Simulation summary

Formula	Symmetry	System	Method	Calculated band gap energy E$_g$ from DD-RSH-CAM [eV]
CsMgSiTe$_3$	#162	-	DD-RSH-CAM	3.00
K$_{12}$SiTe$_3$F$_{10}$	#65	-	DD-RSH-CAM	4.92
tolovkite (IrSbS)	#198	against: water	DD-RSH-CAM	2.01
Cs$_2$SnF$_4$	#62	-	DD-RSH-CAM	4.73
TlIn$_2$Ga$_2$O$_6$(AsO$_4$)	#148	-	DD-RSH-CAM	3.62
Cs2LiGaAs2	Ibam	-	DD-RSH-CAM	1.98
Cd5(SH)S4Cl	Pmn21	-	DD-RSH-CAM	3.10
Ca$_2$NF	#59	-	DD-RSH-CAM	3.89
Ga(OH)$_2$F	#2	against: InP	DD-RSH-CAM	8.51
Hg$_2$InGa$_2$AlS$_8$	#5	-	DD-RSH-CAM	3.24
Zn$_9$O$_8$(OH)F	#4	-	DD-RSH-CAM	4.19